Computed values

Calculations on H_i in amorphous InGaZnO4 generated with a cooling rate of 270 K/ps (independent structural model 7 with 168 atoms) with DFT-r2SCAN (remark: a learned potential made the glass; the activation energy is too high, to judge by measurements) yield a percolation barrier for migration, referenced to the deepest site, charge +1 of 1.34 eV.